DFT results

Crystal & System & Theory & Remark & W 4f binding energy shift with respect to the same atom without the defect [eV] \\
\hline
monolayer WSe2 capped with amorphous HfO2 & W atom (bonded to 1 H at 1.69 Å and 5 Se at 2.51 to 2.54 Å; bonded to the added H; 3.1 Å into the monolayer WSe2 from the other interface) at a Se vacancy with added 2 H (charge 0; 2.0 Å into the monolayer WSe2 from the interface) in a stack & r²SCAN ΔSCF on HSE06+D3(BJ) geometries & atoms' shifts narrowly missed their lab check; one small model of the interface & -0.38 \\